Formula, Symmetry, System, lab value, Method, Remark, Result
Ca2Pt2Sn, No. 71, -, -, N12, doubtful: it includes the strain energy of another functional's geometry, formation energy from the elements -0.80 eV atom⁻¹
WCo4Al, No. 164, "Fe_Co (site 2 of 3), sublattice concentration 1/24", -, r²SCAN, doubtful, substitution energy 0.01 eV
CuGe2As3, Imm2, "(010) surface, 17.7 Å film", -, WC, doubtful: it includes the strain energy of another functional's geometry, γ_surf 0.71 J/m²
(11-20) Co2MoSi3 surface, No. 160, 3.8 Å thick layer, -, HSE, -, calculated band-gap energy 0.00 eV
ZrPtGa, No. 194, "Zr_Pt[0], 36-atom cell, μ_i = μ_i(pure element)", -, r²SCAN+SOC, doubtful, formation energy 2.33 eV
Fe2PtNi, R-3m, "(10-10) surface, 6.0 Å film", -, r²SCAN, -, magnetic moment 1.81 μB/atom
ZnIrF6, No. 148, -, -, GGA-PBEsol, -, electronic DOS in a window of about ±0.4 eV centered on the Fermi energy 0.618 states/eV per atom; spin polarisation in the vicinity of the Fermi level -59.11 %; maximum local spin moment 0.547 Bohr magnetons
(10-10) Y6GaSb2 surface, No. 189, 21.2 Å thick layer, -, SG4, -, E_vac − E_F 3.04 eV
TiCoGe, No. 186, -, -, HSE, -, electronic DOS in a window of about ±0.2 eV centered on the Fermi energy 0.611 states/eV per atom
CaIrO3-type MgGeO3, -, "Ag_Mg, sublattice concentration 1/6", -, MGGAC, -, net spin magnetic moment per cell 1.001 Bohr magnetons; maximum local spin moment 0.508 Bohr magnetons
Au5Cu2, C2/c, -, -, TM, -, electronic DOS in a window of about ±0.4 eV centered on the Fermi energy 0.314 states/eV per atom
Ru4Rh5, No. 139, "O_i[0], supercell size: 27 atoms", -, HSE, -, electronic DOS in a window of about ±0.4 eV centered on the Fermi energy 0.652 states/eV per atom
NbCrN, P4/nmm, "neutral Nb vacancy, 24-atom cell", -, PBEsol+DMFT, -, maximum dynamically screened moment of a d shell in the paramagnetic state 0.319 Bohr magnetons; maximum instantaneous local moment of a d shell 2.012 Bohr magnetons
Au3In3BiSb2, No. 156, "Hg_Au (next to 4 In and 4 Sb), sublattice concentration 1/12", -, HSE, -, electronic DOS in a window of about ±0.4 eV centered on the Fermi energy 0.375 states/eV per atom
Ti2Se3, No. 167, -, -, optPBE-vdW, -, electronic DOS in a window of about ±0.2 eV centered on the Fermi energy 0.753 states/eV per atom
ramsdellite TiO2, No. 62, "In_Ti, sublattice concentration 1/8", -, r²SCAN, -, net spin magnetic moment per cell 0.971 Bohr magnetons; maximum local spin moment 0.150 Bohr magnetons
Y4Rh3Pd, No. 123, "Vac_Rh[0] (site 2 of 3), 32-atom cell, μ_i = μ_i(pure element)", -, HSE, doubtful: it includes the strain energy of another functional's geometry, formation energy 2.15 eV
Ga5P3As2, Imm2, -, -, r²SCAN, -, formation energy from the elements -0.49 eV atom⁻¹
Na2CdGeO4, I-4, -, -, HSE, -, calculated widest DOS gap near the Fermi level E_F 3.814 eV; calculated energy gap between occupied and unoccupied states 3.814 eV
(100) Ca3N2 surface, No. 12, 4.9 Å thick layer, "bulk Ca3N2 (α, anti-bixbyite, Ia-3): band gap = 1.55 eV", HSE, -, calculated band-gap energy 0.69 eV
ScPdCu, No. 63, -, -, GGA-PBEsol, without LO-TO splitting, highest phonon wavenumber at q = 0 (without LO–TO splitting) 246 cm^-1
brownmillerite-type Ca2Al2O5, -, "Ga_Al (6-fold site), sublattice concentration 1/8", -, ωB97X, -, calculated widest DOS gap near the Fermi level E_F 10.22 eV; calculated energy gap between occupied and unoccupied states 10.22 eV
BaWO4, P21/m, "(001) surface, 7.3 Å film", -, HSE, -, mean nearest-neighbour distance 1.973 angstrom; slab thickness between the outermost nuclei 5.165 angstrom; minimum distance between any two atoms 1.788 angstrom
Nb12Al3Sn, Pmmm, -, -, r²SCAN, -, electronic DOS in a window of about ±0.4 eV centered on the Fermi energy 1.111 states/eV per atom
ordered Mg0.125Zn0.875S0.5Se0.5, No. 1, "Hg_Zn (site 2 of 7), sublattice concentration 1/14", -, optPBE-vdW, -, calculated widest DOS gap near the Fermi level E_F 1.382 eV; calculated energy gap between occupied and unoccupied states 1.382 eV
YZrSe3, No. 2, "Vac_Y[0], 30-atom cell, μ_i = μ_i(pure element)", -, HSE, doubtful: it includes the strain energy of another functional's geometry, formation energy 3.11 eV
Y3Te2S2, No. 12, -, -, r²SCAN, -, formation energy from the elements -2.04 eV atom⁻¹
Ba3Cr2S6, No. 167, -, -, AM05, not the ground state, maximum local spin moment 2.973 Bohr magnetons
Nb3WVC5, No. 160, "Va_C[0] (site 5 of 5), supercell size: 40 atoms", -, r²SCAN, -, average outward displacement of the defect's nearest neighbors 0.021 angstrom; max. displacement of host atoms 0.141 angstrom
ordered InSbS1.5Te1.5, No. 160, "Zn_In (next to 6 S), dopant: Zn, 12.5%", -, HSE06+D3(BJ), -, calculated energy gap between occupied and unoccupied states 0.000 eV
(001) ullmannite-type IrSbSe surface, -, 12.4 Å thick layer, -, vdW-DF-cx, -, E_vac − E_CBM 4.61 eV
LaPt4Al3, No. 166, "Zn_Al (8-fold site), sublattice concentration 1/21", -, r²SCAN+SOC, doubtful: it includes the strain energy of another functional's geometry, substitution energy 1.06 eV